* TiSi [Fm-3m, cubic]: DFT (r2SCAN) bulk modulus 120 GPa
* Cd2HgSeTe2 [I-4m2, tetragonal]: revPBE+D3(BJ) bulk modulus 45 GPa
* CsMnSb [P4/nmm, tetragonal]: DFT (r2SCAN) bulk modulus 20 GPa
* ordered Ga0.5Al0.5P0.5Sb0.5 [Pmm2, orthorhombic]: DFT-LDA bulk modulus 71 GPa
* Zn2PbSb [Pm]: MACE-MPA-0 (machine-learned potential) (remark: doubtful) bulk modulus 48 GPa
* Fe2Co2Pd [I4mm, tetragonal]: MACE-MPA-0 (machine-learned potential) (remark: doubtful: it relaxed to a cell whose proportions differ from the given one's by over 8%) bulk modulus 177 GPa
* RbBi2 [Fd-3m, cubic]: DFT-LDA bulk modulus 34 GPa
* C15 NaPt2 [Fd-3m, cubic]: DFT (PBE) bulk modulus 124 GPa